compound; symmetry; system; method; remark; result
SiGe; R3m, no. 160; +1% (11-20) biaxial strain, out-of-plane dimension fixed; DFT (r2SCAN); doubtful; average electron effective mass 0.28 m_0
HfTiSiGeO8; I-4m2, no. 119; -; SevenNet-0 (machine-learned potential); -; cell volume per atom 11.0 Å3/atom